Computed values

Task: estimate the DFT-LDA result for a rutile TiO₂ supercell (8 formula units) with 1 Er substituting for Ti and 1 F for O (energetically preferred among the configurations studied, no residual stress, space group No. 8 (Cm), a ≤ b (ideal rutile host axes), monodomain at 0 K with strain held fixed) (remark: the same calculation in r2SCAN+rVV10 missed its lab check; functionals disagree on how polar it is; the cell is polar, so this may be a frozen ferroelectric's response; undoped rutile TiO2 comes out much too soft).
Answer: smallest principal component of the static permittivity tensor 54.2, principal static dielectric constant ε2 (ε1 ≤ ε2 ≤ ε3) 66.3 and static dielectric constant εs (largest principal component) 95.0

Task: estimate the DD-PBE0 on HSE06 geometries result for the S(O)-La(Hf) complex in m-HfO₂ (charge 0, spin 1/2, on the O site with 3 Hf at a mean 2.08 Å, about C1 symmetry, nucleus: O with 3 Hf at 2.10 to 2.15 Å, 2.55 Å from the atom with the most spin) (remark: this charge is never the stable one).
Answer: ¹⁷O isotropic hyperfine coupling constant -10.4 MHz, ¹⁷O dipolar hyperfine coupling T (A∥ = a_iso + 2T) -6.77 MHz and integrated spin magnetization in the atom's Voronoi volume 0.041 electrons

Q: What does hybrid DFT (HSE06) give for Rh(Ti) in rhombohedral TiZrPb₂O₆ (No. 160) (remark: a further charge may be stable; the carriers may be the host's own; a charge may not be stable)?
A: The lowest thermodynamically stable charge state is -3 e.

Q: What does HSE06 (partly with r²SCAN force constants) + T-matrix and Boltzmann transport give for Mn(Ga) in β-Ga₂O₃ (No. 12) (octahedrally coordinated Ga site, +1 charge state, spin with 3 unpaired electrons, without carrier scattering, averaged over crystal directions) (remark: the same calculation in r2SCAN missed its lab check on dopants that give free carriers; the defect's scattering is probably a little low; leaves out scattering by the defect's spin or reorientation)?
A: The κ_lat(300 K) at a defect concentration of 1×10¹⁷ cm⁻³ is 16.2 W/m·K, the lattice component of the thermal conductivity at 300 K with 1 × 10¹⁸ defects per cm³ is 16.2 W/m·K, the lattice thermal conductivity κl (300 K, 1e19 defects/cm³) is 16.2 W/m·K, the phonon thermal conductivity at 300 K and a defect density of 1 × 10²⁰ cm⁻³ is 15.5 W/m·K and the lattice thermal conductivity at 300 K for a defect concentration of 1 × 10²¹ cm⁻³ is 12.1 W/m·K.

Q: What does rev-vdW-DF2 with HSE06 band edges give for Ag(Li) in ferroelectric NbLiO₃ (each chemical potential set to the energy per atom of the pure element) (remark: not checked against measurements)?
A: The defect formation energy with EF halfway between the VBM and CBM is 4.25 eV and the q minimizing the formation energy E_f(q) at EF = Eg/2 above the VBM is 0.00 e.

Q: What does DFT (r2SCAN) give for an O atom (bonded to 3 In and 1 Zn; 3.03 Å from the defect) at an O vacancy (charge +2; the missing O was bonded to 2 In and 2 Zn; nearest metals Zn at 2.1 Å, In at 2.3 Å, Zn at 2.5 Å, In at 3.0 Å and In at 3.6 Å) in amorphous In-Zn mixed oxide with a molar In-to-Zn ratio of 1:1 (remark: such values missed their lab check; a learned potential made the glass; includes a lasting rearrangement of the glass)?
A: The ¹⁷O C_Q is 2.04 MHz and the asymmetry parameter η of the electric field gradient tensor is 0.47.

Q: What does harmonic transition-state theory on optB88-vdW//rev-vdW-DF2 give for the step Mo(CO)* → Mo* + CO* on the mixed Mo–N-terminated β-Mo₂N(001) face (remark: the same calculation in rev-vdW-DF2 missed its lab check on barriers; an earlier saddle may be higher)?
A: The base-10 logarithm of the forward reaction rate constant in s⁻¹ at 200 °C is 10.4, the base-10 logarithm of the forward reaction rate constant in s⁻¹ at 300 °C is 11.0, the base-10 logarithm of the forward reaction rate constant in s⁻¹ at 400 °C is 11.3 and the log10 of the reverse rate constant in s⁻¹ at 300 °C, per site at unit coverages is 11.7.

Q: What does ωB97M-V/SMD//B3LYP-D4 give for the fourth transition state in the aqueous oxidation of the Ge-Si bond of GeH(OH)2-SiH3 (a cluster model of SiGe) by H2O2 with HCl (3 further explicit waters, etchant at 1 mol/L, its parts already together, multistep oxidation; at this point: Ge-O forms, O-O breaks and 2 H transfers)?
A: The IAO partial charge of the central Ge is 0.61 e, the charge of the departing Si atom in the intrinsic atomic orbital basis is 1.02 e and the Wiberg index for the partially formed Ge-O bond is 0.23.